Simulation summary

Calculations on Li9NSe3 (Pm-3m) with PET-OMat-S (machine-learned potential) yield a formation energy per atom of -1.01 eV/atom. With DFT (r2SCAN), we obtain for tetragonal ZnPd5As (P4/mmm) a formation energy per atom of -0.43 eV/atom. With PET-MAD-S 1.6 (machine-learned potential), we obtain for monoclinic LaCN2F (P2_1/m) a formation energy per atom of -1.93 eV/atom. Calculations on hexagonal MgZrAu2 (P6_3/mmc) with DFT-PBEsol yield a formation energy per atom of -0.58 eV/atom.